First-principles data

Formula  Space group  Theory  Remark  Excess enthalpy over a mechanical mixture of R3m CuGaTe2 and R3m CuInTe2 [meV per atom]
monoclinic Cu3In2GaTe6  No. 8  DFT-LDA  doubtful: it includes the strain energy of another functional's geometry  0.249